First-principles data

Q: What does r2SCAN+rVV10 give for (0001)-oriented wurtzite Al₀.₇₅Sc₀.₂₅N between shorted (110)-oriented vanadium electrodes (8 cation planes thick, ordered alloy with zigzag chains of the rarer cation, bcc V strained to fit the film, single domain, at the interface that the polarization points away from) (remark: not checked against measurements; the electrode is strained by up to 5.3%; an interface reacted)?
A: The interlayer spacing between the last cation layer of the film and the first electrode layer is 2.30 Å, the corrugation of the electrode plane nearest the film is 0.50 Å, the Bader charge per unit area of the electrode half nearer the interface is 8.81 e/nm², the mean N Bader charge (outermost N sites of the film) is -1.99 e and the z(outermost N) − z(outermost cations) in the film (z pointing outward) is 3.30 Å.